formula & symmetry & functional & result \\
\hline
CoNi$_{3}$ & I4/mmm, no. 139 & DFT-r2SCAN & spectral extent of optical hyperbolicity 0.00 eV; mean interband ε″ (800–2500 nm) 38 \\
Ba$_{5}$O$_{4}$ & I4/m, no. 87 & r2SCAN+rVV10 & λ at the reflectance dip 520 nm; reflectance at the local minimum of the reflection spectrum 10 % \\
Cs$_{3}$TeO$_{3}$F$_{3}$ & R3, no. 146 & r2SCAN shifted to the HSE06 gap & RI (long-wavelength limit) 1.62; optical permittivity ε$_{opt}$ 2.63; n at 589 nm 1.64; optical birefringence (λ → ∞) 0.011; refractive-index anisotropy at 589 nm 0.011; constringence 50 \\
K$_{2}$AmF$_{7}$ & C2/c, no. 15 & DFT-r2SCAN & hole effective mass along the b axis 4.1 m_0; hole effective mass m$_{h}$* at 8° from the (100) normal 48 m_0 \\
TiNbZn$_{4}$ & Pmmm, no. 47 & DFT-r2SCAN & mean Bader charge on titanium atoms 1.21 e; mean Bader charge on niobium atoms 0.85 e; mean Bader charge on zinc atoms -0.52 e \\
Ru$_{4}$AgGa$_{5}$ & P4/mmm, no. 123 & DFT-r2SCAN & real relative permittivity (n² − k²) at 633 nm 1.6; Im(ε) at 633 nm 14 \\
Ba$_{2}$Ca$_{3}$Al$_{3}$Ge$_{4}$ & P$\bar{6}$2m, no. 189 & DFT-r2SCAN & Ba 5d partial density of states at the Fermi level per eV per Ba atom 1.08; Ca 3d partial density of states at the Fermi level per eV per Ca atom 0.55; Al 3p partial density of states at the Fermi level per eV per Al atom 0.63; Ge 4s partial density of states at the Fermi level per eV per Ge atom 0.027; Ge 4p partial density of states at the Fermi level per eV per Ge atom 0.33 \\
CaMg$_{2}$Au$_{4}$In & R$\bar{3}$m, no. 166 & DFT-r2SCAN & L* value 87; CIELAB a* (+ red, − green) -1; CIE b* -3; chroma (C*$_{ab}$) 3 \\